{"formula": "Dy2Ru2Sn", "sg": "Immm", "xc": "r2SCAN", "density [g/cm³]": 10.10, "energy above competing phases [meV/atom]": 37, "states at Fermi level [per eV per atom]": 0.64}
{"formula": "LiIn2S3Cl", "sg": "P4_332", "xc": "r2SCAN+rVV10", "density [g/cm³]": 3.94, "energy above competing phases [meV/atom]": 31, "cohesive energy [eV/atom]": 3.61}
{"formula": "SrMgTe2", "sg": "I4/mcm", "xc": "r2SCAN+rVV10", "density [g/cm³]": 4.99, "energy above competing phases [meV/atom]": 99, "cohesive energy [eV/atom]": 3.63}
{"formula": "Mo3Ge2N2", "sg": "P-6m2", "xc": "r2SCAN", "density [g/cm³]": 8.64, "energy above competing phases [meV/atom]": 229, "cohesive energy [eV/atom]": 5.04, "states at Fermi level [per eV per atom]": 0.48}
{"formula": "BaPb2F6", "sg": "Pnma", "xc": "r2SCAN+U", "density [g/cm³]": 7.41, "energy above competing phases [meV/atom]": 12}
{"formula": "Ta2Ir2GaAs", "sg": "I-42d", "xc": "r2SCAN", "density [g/cm³]": 13.76, "energy above competing phases [meV/atom]": -33, "cohesive energy [eV/atom]": 6.66}
{"formula": "RhZnAl2", "sg": "P4/mmm", "xc": "r2SCAN", "density [g/cm³]": 6.59, "energy above competing phases [meV/atom]": 94, "cohesive energy [eV/atom]": 4.09, "states at Fermi level [per eV per atom]": 0.34}
{"formula": "Ga8SnO12F4", "sg": "C2/m", "xc": "rev-vdW-DF2", "density [g/cm³]": 5.50}